| formula | space group | functional | result |
|---|---|---|---|
| GeVO4 | Cmmm | r²SCAN | net magnetic moment μ 0.00 μB/atom |
| Sc4BaGeN3 | Cmcm | r²SCAN | cell volume per atom 17.3 A^3/atom |